CaGeRh2 [P63/mmc]; r2SCAN; reflectance (λ = 450 nm): 55 %; reflectance (λ = 550 nm): 65 %; reflectance (λ = 633 nm): 61 %; reflectance (λ = 650 nm): 61 %
inverse perovskite Ba3OPb; r²SCAN+rVV10; occupation n_5p per Ba atom: 5.9; E_F-referenced center of mass of the occupied Ba 5p partial DOS: -14.19 eV; occupation n_6s per Pb atom: 1.8; E_F-referenced center of mass of the occupied Pb 6s partial DOS: -7.87 eV; occupation n_6p per Pb atom: 4.2; E_F-referenced center of mass of the occupied Pb 6p partial DOS: -1.11 eV
ScHfAu2 [P4/mmm]; r2SCAN; average QTAIM atomic volume of Sc: 10.9 Å^3; average QTAIM atomic volume of Hf: 14.4 Å^3; average QTAIM atomic volume of Au: 26.1 Å^3
matlockite-type ClFSr; HSE06; calculated bandgap: 7.36 eV
CuF6Sr2 [I4/mmm]; r2SCAN; formation energy: -3.37 eV atom⁻¹
CdCl6RbY [P-31c]; r²SCAN+rVV10 shifted to the HSE06 gap; n(E ⊥ c) at 589 nm: 1.70; n (E ∥ c, λ = 589 nm): 1.68
Co2Ta2Ti5Zn [P4/mbm]; r2SCAN; Co quadrupolar coupling magnitude: 91.8 MHz; highest ν_NQR(Co): 19.6 MHz; electric field gradient V_zz at Zn: -1.42 ×10²¹ V/m²; asymmetry parameter of the electric field gradient at Zn: 0.00; Zn quadrupolar coupling magnitude: 4.19 MHz; highest ν_NQR(Zn): 1.26 MHz
TbNi(SO4)(OH)3 [P212121]; r²SCAN+U; average Bader charge of Tb: 2.32 e; average Bader charge of Ni: 1.37 e; average Bader charge of H: 0.58 e; average Bader charge of S: 4.10 e; average Bader charge of O: -1.36 e
AuNb3Pd [I4mm]; r2SCAN; average interband dielectric loss factor ε″ over the 800–2500 nm band: 45
CoNiTe2 [P-4m2]; r²SCAN+rVV10; magnitude of the Co spin magnetic moment with spin-orbit coupling: 1.62 Bohr magnetons
BaBiNa3Sb2Sr2 [Amm2]; r²SCAN shifted to the HSE06 gap + spin-orbit coupling; calculated absorption onset relative to the band gap: 0.27 eV; direct absorption onset at α = 10 μm⁻¹: 1.92 eV; direct-transition absorption coefficient α(589 nm): 17 per μm; η_max of an ideal 0.5 μm thick solar cell (direct transitions only): 25.1 %
BaCs2Se4Sn2 [C2/m]; r²SCAN+rVV10 shifted to the HSE06 gap; 589 nm refractive index for polarization 28° off the c-axis: 2.44; RI at 589 nm (vibration direction 56° from a): 2.65; n_b(589 nm): 5.46
Ag2Cs3F9Zn [P4/mmm]; r2SCAN; absorptive part of the interband relative permittivity at 0.5 eV: 19; absorptive part of the interband relative permittivity at 0.75 eV: 5.6; absorptive part of the interband relative permittivity at 1 eV: 3.6; absorptive part of the interband relative permittivity at 1.25 eV: 2.3; absorptive part of the interband relative permittivity at 1.5 eV: 0.75; absorptive part of the interband relative permittivity at 2 eV: 0.31
GaLa3Zn [Cmcm]; r2SCAN; average Bader charge of La: 0.85 e; average Bader charge of Zn: -1.08 e; average Bader charge of Ga: -1.46 e
Rb2Cu2USe4 [C2/m]; r²SCAN+rVV10; electron effective mass m_e* along the b direction: 3.9 m₀; electron effective mass along a direction 9° from [100]: 39 m₀
S8TaTi3 [R-3m]; r²SCAN+rVV10; C11: 159 GPa; C12: 33.1 GPa; C13: 10.8 GPa; C33: 41.8 GPa; C44: 5.6 GPa; C14: 0.8 GPa